Simulation summary

crystal, symmetry, system, functional, remark, defect formation energy [eV], expt.
rhombohedral ZrAg, #166, "neutral Ag on the Zr site, Zr-rich case, periodic cell with 32 atoms", GGA-PBEsol, -, -0.14, -
cubic MnFe, #221, "neutral vacant Fe site, Fe-rich case, periodic cell with 32 atoms", PET-OMat-S (machine-learned potential), -, 1.63, -
tetragonal Zr2GeSiO8, #82, "neutral Si on the Zr site (site 2 of 2), 24-atom cell, chemical potentials of the pure elements", GGA-PBEsol, doubtful: it includes the strain energy of another functional's geometry, 5.34, -
tetragonal HfSnO4, #109, "neutral Hf on the Sn site, 24-atom cell, chemical potentials of the pure elements", SevenNet-l3i5 (machine-learned potential), -, -5.82, -
monoclinic Sn4S7Se, #6, "neutral vacant S site (site 4 of 7), 24-atom cell, chemical potentials of the pure elements", PET-OMat-S+D3(BJ) (machine-learned potential), -, 1.82, -
tetragonal PdNiGe, #129, "neutral vacant Pd site, 24-atom cell, chemical potentials of the pure elements", PET-OMat-S (machine-learned potential), -, 1.37, -
rhombohedral GeSb2S4, #160, "neutral vacant S site (site 4 of 4), 28-atom cell, chemical potentials of the pure elements", r2SCAN+rVV10, doubtful: it includes the strain energy of another functional's geometry, 1.65, -
hexagonal Na2NBr, #187, "neutral vacant Na site (next to 3 Br, 3 N and 3 Na), 32-atom cell, chemical potentials of the pure elements", PET-OMat-S (machine-learned potential), -, 0.20, -
trigonal MoSi2C3, #156, "neutral Cu at an interstitial site, 24-atom cell, chemical potentials of the pure elements", GGA-PBE, -, 2.89, -
Ge (germanium), -, "neutral single vacancy, 32-atom cell, chemical potentials of the pure elements", GFN1-xTB (tight binding), -, 1.15, Ge (Fd-3m): vacancy formation energy = 2 eV (quenching)
tetragonal HfTiSi2O8, #119, "neutral vacant Si site (site 1 of 2), 36-atom cell, chemical potentials of the pure elements", vdW-DF-cx, doubtful: it includes the strain energy of another functional's geometry, 13.66, -
trigonal Sn2GeSi9, #157, "neutral Ge interstitial, 36-atom cell, chemical potentials of the pure elements", AM05, doubtful: it includes the strain energy of another functional's geometry, 2.11, -
CuAu-ordered InGaP2, -, "neutral vacant P site, 32-atom cell, chemical potentials of the pure elements", PBE+D3, doubtful: it includes the strain energy of another functional's geometry, 2.90, -
trigonal BeZnS2, #156, "neutral Be on the Zn site, (0001) biaxial strain ε = -3%, 36-atom cell, relative to the pure elements", GGA-PBEsol, doubtful: it includes the strain energy of another functional's geometry, -0.71, -
monoclinic IrPtSi2, #11, "neutral vacant Ir site, 32-atom cell, chemical potentials of the pure elements", GGA-PBEsol, -, 2.38, -
trigonal WMoSSe3, #156, "neutral W on the Se site (site 2 of 3), 24-atom cell, chemical potentials of the pure elements", MACE-MPA-0 (machine-learned potential), doubtful: it includes the strain energy of another functional's geometry, 4.60, -
1T-titanium diselenide, -, "neutral Li at an interstitial site, Se-rich case, periodic cell with 27 atoms", vdW-DF-cx, -, -1.63, -
tetragonal Ba2NbTiO6, #123, "neutral vacant Ba site, 30-atom cell, chemical potentials of the pure elements", GGA-PBEsol, -, 4.00, -
delafossite PdCoO2, -, "neutral vacant Pd site, 28-atom cell, chemical potentials of the pure elements", GGA-PBEsol, -, 1.61, -
delafossite LaCuO2, -, "neutral vacant La site, 32-atom cell, chemical potentials of the pure elements", GGA-PBEsol, -, 10.94, -
rhombohedral CdSnSeTe, #160, "neutral Sn on the Te site, 28-atom cell, chemical potentials of the pure elements", MACE-MPA-0 (machine-learned potential), -, 1.14, -
monoclinic Hf2TiVO8, #6, "neutral vanadium on the Hf site (site 2 of 2), 24-atom cell, chemical potentials of the pure elements", r²SCAN, doubtful: it includes the strain energy of another functional's geometry, 3.89, -
rhombohedral KLaTe2, #166, "neutral La on the K site, 28-atom cell, chemical potentials of the pure elements", SevenNet-0 (machine-learned potential), -, -0.68, -
Mg3Cd5Se2Te6, R3m, "neutral Mg-on-Cd antisite (site 2 of 5), 48-atom cell, from the pure elements", GGA-PBE, doubtful: it includes the strain energy of another functional's geometry, -0.94, -